Computed values

compound	symmetry	case	functional	remark	result
Sc2ZnN	Cmcm	(001)-oriented surface, t_film = 6.6 Å	optB88-vdW	-	workfunction 2.95 eV
In2Al2AsSb3	Cm	neutral As-on-In antisite (site 1 of 4), 48-atom cell	DFT-HSE06	-	calculated maximum bandgap in the neighbourhood of the Fermi energy 0.255 eV; calculated energy of the lowest unoccupied state relative to the highest occupied state 0.255 eV
C11b MoGe2	-	germanium-site tantalum, 1 out of 18	rev-vdW-DF2	doubtful: it includes the strain energy of another functional's geometry	energy of substitution 0.86 eV
TiGaAl	I4_1/amd	neutral titanium-on-gallium antisite defect, 24-atom host supercell, chemical potentials taken from the elemental phases	DFT-HSE06	doubtful: it includes the strain energy of another functional's geometry	formation enthalpy 0.37 eV